Ru-on-Ru(10-11) thermal ALD with the Ru(dmpd)2 half-cycle followed by the H2O half-cycle, doses: 10 Pa for 2 s then 100 Pa for 10 s, with 5 s purges, dmpd: 2,4-dimethylpentadienyl | a mean-field microkinetic model on rev-vdW-DF2 (worse than guessing on published processes) (remark: this model missed its lab check; the model has no sink for the precursor's carbon, so any that stays limits growth; no sign that the precursor is stable; rests on which adsorbates are assumed to crowd each other; the precursor may go on decomposing, so the real window may end far lower; the film may be impure) | upper edge of the ALD window within the scanned range of 50 to 400 °C: 400 °C